Computed values

* Ti3AuIn2 (P4/mmm), +3% biaxial strain in the (001) plane: rSCAN DOS within ~0.2 eV of EF 0.889 states/eV per atom
* BiVF6 (Fm-3m, #225): TPSS (remark: doubtful: the average over energy may be far from the value at the Fermi level itself, and can even change the other way) DOS within ~0.2 eV of EF 1.008 states/eV per atom